Computed values

formula, space group, system, experiment, functional, remark, ρph(300 K) in the ab plane [μΩ cm], phonon-limited electrical resistivity ρc at 300 K [μΩ cm], electron-phonon coupling strength λ, mean free path of electrons at 300 K [nm]
MoNb5N6, P-62m, -, -, r2SCAN, -, 14.73, 26.50, 0.172, 16.56
HfRhPtIn, I-4m2, -, -, r2SCAN, -, 39.46, 20.22, 0.133, 16.58
Y2CoPdC, P4/mmm, -, -, r2SCAN, -, 20.12, 7.072, 0.266, 12.27
BaIr2P2, I4/mmm, constrained to the BaIr2As2 lattice, -, PBEsol, -, 42.27, 43.20, 0.615, 3.811
vanadium phosphide, P-6m2, -, -, PBEsol, -, 35.15, 14.10, 0.158, 13.62
Au2SiSb, R-3m, on the lattice of Au2GeSb, -, PBEsol, -, 18.42, 24.51, 1.118, 4.844
Cu6GaGe, P-6m2, constrained to the Cu6SnGe lattice, -, r2SCAN, -, 10.62, 8.472, 0.422, 9.603
WC-type NbN, P-6m2, -, "NbN (cubic, Fm-3m): resistivity 58 μΩ cm; NbN (phase not stated): resistivity 60 μΩ cm (293 K), electron–phonon coupling constant 0.95 (femtosecond pump-probe reflectivity)", PBEsol, doubtful, 27.69, 38.74, 0.101, 20.21
MgAl2B6, P6/mmm, -, -, r2SCAN, -, 3.376, 2.126, 0.255, 49.80
Ca2Ni3P4, P-4m2, -, -, r2SCAN, -, 23.94, 25.10, 0.343, 6.715
AgZr6Al, P4/mmm, on the lattice of MgZr6Al, -, r2SCAN, -, 87.72, 105.3, 0.675, 2.239
PtZn2Si, P63/mmc, constrained to the PtZn2Al lattice, -, PBEsol, -, 17.50, 54.98, 0.451, 9.234